Simulation summary

compound & case & method & remark & mean adsorption energy per O atom (O taken from gaseous H2O minus H2, negative if exothermic) [eV] \\
\hline
a layer of atomic O on the Si/Ti-terminated C54-TiSi2(131) surface & axes a < b < c, 9.5 O atoms/nm² & rev-vdW-DF2 & this method missed its lab check on pure metals & -1.57 \\